Calculated properties

OH-terminated α-cristobalite SiO2(101) bearing 4.9 single Si–OH groups per square nanometer, C atom (in C6H17HfN2S; bonded to 3 H and N; one of 2 alike) of the adsorbed product of the step O-Hf(NEtMe)3* + H2S → O-Hf(NEtMe)2(SH)* + HNEtMe (earlier: Hf(NEtMe)4 binds at O-H and loses NEtMe as HNEtMe), adsorption density 0.61 nm⁻²
functional: r²SCAN ΔSCF on r²SCAN+rVV10 geometries
remark: not checked against measurements; the product may have lower forms
C 1s binding-energy shift relative to gas-phase Hf(NEtMe)4 (C bonded to 3 H and N), averaged over 4 atoms of this kind: -0.19 eV
initial-state contribution to the C 1s core-level binding-energy shift relative to C bonded to 3 H and N in gaseous Hf(NEtMe)4, averaged over 4 such atoms: 0.19 eV
final-state effect on the carbon 1s binding-energy shift relative to carbon bonded to 3 H and N in gas-phase Hf(NEtMe)4, averaged over 4 such sites: -0.38 eV

4H-SiC (space group P63mc), P on Si's site next to S on C's site, 4H polytype, charge +1, on the Si site with 4 C at 1.88 to 1.89 Å and the C site with 4 Si at 1.88 to 1.90 Å, atom: C with 1 P at 1.81 Å and 3 Si at 1.89 to 1.91 Å, 1.8 Å from the defect
functional: PBEsol ΔSCF on r²SCAN geometries
remark: such values missed their lab check
C 1s core-level shift relative to the same site in the perfect crystal: 0.82 eV
C 1s BE shift referenced to the mean over C sites in the pristine host: 0.79 eV

SiO2 on the polar faces of 4H-SiC, C atom (bonded to 4 Si at 1.79 to 1.86 Å; 2.8 Å from the defect's centre; 1.6 Å into the 4H-SiC from the interface at the Si face (0001) of 4H-SiC) at interstitial H (charge 0; spin moment 1 μB; 1.2 Å into the amorphous SiO2 from the interface at the Si face (0001) of 4H-SiC) in a stack
functional: HSE06 ΔSCF
remark: atoms' shifts narrowly missed their lab check; one small model of the interface; the mean of any spin-split line
C 1s CLS vs. the same atom with the defect absent: 0.63 eV

ordered Hf0.5Zr0.5O2 (space group Pc, No. 7), W_Hf–C_O pair, polar orthorhombic phase, Hf and Zr in alternate (001) planes, charge -2, on the O site with 2 Hf at 2.13 to 2.25 Å and 2 Zr at 2.13 to 2.26 Å, atom: C with 1 W at 1.87 Å, 2 Zr at 2.19 to 2.26 Å and 1 Hf at 2.25 Å, part of the defect
functional: PBEsol ΔSCF on r²SCAN geometries
remark: such values missed their lab check
ΔEB(C 1s) relative to C_O (q = -2): 1.05 eV

clean amorphous Al2O3 surface, C atom (bonded to H and 2 C; C-C 1.38 to 1.39 Å; one of 2 alike) of intact adsorbed pyridine, adsorption density 0.90 nm⁻²
functional: PBEsol ΔSCF on r²SCAN+rVV10 geometries
remark: not checked against measurements; one small patch, and a learned potential made the glass; a bond of the surface opens; less sure, as electrons probably drifted into a level that the hole pulls down
core-level C 1s binding-energy shift (relative to C bonded to H and 2 C in gaseous pyridine, the lower in binding energy of 2 such): 1.17 eV

Ru(0001) surface with a 1/4 ML p(2×2) oxygen adlayer in hcp hollow sites, C atom (bonded to 2 H and 2 C; one of 2 alike) of intact adsorbed BuNH2, adsorption density 0.99 nm⁻²
functional: RPBE ΔSCF on r²SCAN+rVV10 geometries
remark: not checked against measurements; the hole is probably overscreened in this small cell
core-level C 1s binding-energy shift (relative to C bonded to 2 H and 2 C in gaseous BuNH2, a mean over 2 such atoms, after adding the adsorbate-free surface's work function): -0.45 eV

bare Mo(110), C atom (in C6H18HfN3; bonded to 3 H and N; C-N 1.47 Å; one of 5 alike) of the adsorbed product of the step Hf(NMe2)4 → Hf(NMe2)3* + NMe2*, coverage 0.89 per nm²
functional: r²SCAN ΔSCF on r²SCAN+rVV10 geometries
remark: not checked against measurements; the product may have lower forms
core-level C 1s binding-energy shift (relative to C bonded to 3 H and N in gaseous Hf(NMe2)4, a mean over 8 such atoms, after adding the adsorbate-free surface's work function): -0.64 eV
initial-state part of the C 1s shift (relative to C bonded to 3 H and N in gaseous Hf(NMe2)4, a mean over 8 such atoms, after adding the adsorbate-free surface's work function): 1.90 eV
final-state (screening) part of the C 1s shift (relative to C bonded to 3 H and N in gaseous Hf(NMe2)4, a mean over 8 such atoms, after adding the adsorbate-free surface's work function): -2.54 eV

hydroxyl-covered MgO(111) bearing 13.1 bridge-bonded OH per nm², C atom (in C5H7O2, which has no bond to the surface; bonded to O and 2 C; one of 2 alike) of reacted acetylacetone (enol) (split into C5H7O2 (with no bond to the surface) and H (on O)), adsorption density 1.09 nm⁻²
functional: r²SCAN ΔSCF on r²SCAN+rVV10 geometries
remark: not checked against measurements; other products may be lower; less sure, as electrons probably drifted into a level that the hole pulls down
C 1s XPS binding-energy shift w.r.t. C bonded to O and 2 C in gas-phase 2,4-pentanedione (Hacac), bond lengths C-O 1.25 Å and C-C 1.43 to 1.50 Å: -2.68 eV
final-state (screening) part of the C 1s shift (relative to C bonded to O and 2 C in gaseous Hacac, C-O 1.25 Å, C-C 1.43 to 1.50 Å): -0.99 eV